r2SCAN + Boltzmann transport predicts that Al-terminated L12 Al3Sc(100) with a flat, clean surface (134 Å² surface cell) (remark: this method missed its lab check on pure metals) has a non-specularity 1 − p of electron scattering (0 if specular) of 0.018, a Δρ·d per surface, thick-film limit of 0.49 μΩ cm nm, a drift-momentum loss fraction 1 − p on electron scattering, as calculated before relaxation (specular = 0) of 0.022 and a (ρ − ρ_bulk)·d per surface of a thick film in the fully diffuse limit of 26.80 μΩ cm nm.